{"formula": "intermetallic ZrCoZn", "sg": "#63", "case": "uniaxially strained by +0.8% along [001]", "xc": "r²SCAN", "remark": "without LO-TO splitting", "top zone-centre optical mode [cm⁻¹]": 252}
{"formula": "scandium indium gallium nitride Sc3In2GaN6", "sg": "#156", "case": "[1-100], [0001] shear strain component = +2.25%", "xc": "GGA-PBEsol", "minimum optical phonon frequency ω_min at the Γ point (imaginary modes negative) [cm⁻¹]": 55.23}
{"formula": "calcium lead telluride Ca4PbTe5", "sg": "#139", "case": "at p = 1 GPa", "xc": "GGA-PBEsol", "V/N [Å^3/atom]": 31.0}
{"formula": "intermetallic NiSn", "sg": "#194", "xc": "r²SCAN", "minimum optical phonon frequency ω_min at the Γ point (imaginary modes negative) [cm⁻¹]": 135.4, "ρ_ab (phonon-limited, 300 K) [μΩ·cm]": 5.122, "c-axis electron-phonon resistivity at 300 K [μΩ·cm]": 11.80, "e-ph coupling constant": 0.284, "electron MFP at 300 K [nm]": 14.55}